{"compound": "amorphous In-Ga-Zn-O (In:Ga:Zn = 1:1:4)", "system": "O atom (bonded to 1 Ga and 3 Zn; 2.84 Å from the defect) at interstitial H (charge -1; as a hydroxyl; nearest metals Zn at 2.2 Å, Zn at 2.7 Å, In at 2.7 Å, Zn at 2.7 Å and Zn at 2.8 Å)", "method": "DFT (r2SCAN)", "remark": "not checked against measurements; a learned potential made the glass; it may ionize in a larger cell; metals trap two of the electrons, and in HSE06 such forms are almost never as stable as charge +1; without the cell's charged background, about 0.2 eV higher per unit of positive charge; with the core hole its sign may differ", "initial-state O 1s binding-energy shift (relative to its element's mean in the defect-free film) [eV]": 0.01, "initial-state O 1s binding-energy shift (relative to the same atom without the defect) [eV]": -0.33}